## orthorhombic Ti3VO8 in Immm
r2SCAN meta-GGA results
average volume per atom: 10.2 Å^3/atom

## La4PtNiPd2 in Pmm2
HISS results
average volume per atom: 25.2 Å^3/atom

## tetragonal BaRh4Sn6 in I-42m
PET-OMAD-S (machine-learned potential) results
average volume per atom: 21.4 Å^3/atom

## Ta8Ag in I4/mmm
r2SCAN meta-GGA results
average volume per atom: 18.0 Å^3/atom

## Hg2ZnTe3 in I-4m2
Stillinger-Weber (force field) results
average volume per atom: 31.8 Å^3/atom

## Hf2TaNbCr2N6 in C2
r2SCAN meta-GGA results
remark: doubtful
average volume per atom: 10.6 Å^3/atom

## orthorhombic Al8N2P4SbAs in Amm2
PET-OMAD-S (machine-learned potential) results
average volume per atom: 18.3 Å^3/atom

## monoclinic In6Al2Sb3P3As2 in Cm
DFT (PBEsol) results
average volume per atom: 28.0 Å^3/atom